Computed values

Task: estimate the r2SCAN+rVV10 result for beta-SnS (Cmcm).
Answer: formation energy -0.5 eV per atom
When SnS (Pnma) is measured, the formation enthalpy is -100 kJ/mol, or -0.518 eV/atom (298 K).

Task: estimate the PBEsol result for hexagonal In4AuNi7 (P-6m2, #187) (at 4 GPa).
Answer: density of states within about 0.4 eV of the Fermi level 0.656 states/eV per atom